DFT results

- bare α-Al2O3(0001), band of the antisymmetric Al-O stretch of O bonded to three Al and Hf (mixed with the skeletal bend at Al bonded to six O; one mode per cell) at the reacting site after the step HfCl4 → HfCl3* + Cl*, 1.4 nm² cell: r²SCAN+rVV10 (remark: the product may have lower forms) d_avg of the bonds involved in the stretching mode 1.789 Å, bond-parallel Cartesian force constant k∥ between the two bonded atoms 11.9 eV/Å², participation of the named motion in the band 31 %
- amorphous SiO2 with 4.1 OH per nm², band of the Si-O stretch of OH bonded to Si (mixed with the motion of the slab's own bonds; the lower in wavenumber of 2 such; one mode per cell) at the reacting site before the step O-H* + Si2Cl6 → O-Si(SiCl3)Cl2* + HCl (SiCl3 = trichlorosilyl), 1.5 nm² cell: DFT-PBEsol (remark: one small patch, and a learned potential made the glass) d_avg of the bonds involved in the stretching mode 1.646 Å